{"compound": "2×1-reconstructed Si(100) with OH and H sharing each dimer and no alternation of the OH side along the row", "system": "reaction O-H* + Hf(NEtMe)4 → O-Hf(NEtMe)3* + HNEtMe (first ligand exchange), 1.18 nm² cell", "method": "r2SCAN+rVV10", "remark": "crowded by its periodic images", "zero-point vibrational contribution to ΔE_ads in the pre-reaction state [eV]": 0.02}
{"compound": "α-cristobalite SiO2(101) with 4.9 single silanols per nm²", "system": "reaction O-GaMe2* + NH2 → O-GaMe(CH2)* + NH3 (hydrogen abstraction by a radical; following O-H* + GaMe3 → O-GaMe2* + CH4; the grafted Ga is bonded to one O and one OH of the surface), 1.63 nm² cell", "method": "r2SCAN+rVV10", "remark": "no other adsorption site was searched", "ΔZPE_ads (pre-reaction state) [eV]": 0.09}